PBEsol on HSE06 geometries predicts that a vacancy on the Sr sublattice in antiferrodistortive STO (charge -1, spin 1/2, about C1 symmetry, nucleus: Sr with 12 O at 2.55 to 3.03 Å, 3.03 Å from the atom with the most spin) (remark: this charge is never the stable one; some of the distortion may be the host's own) has a quadrupole coupling eQVzz/h of ⁸⁷Sr of 7.90 MHz and a net spin on the atom (in its Voronoi cell) of -0.002 electrons.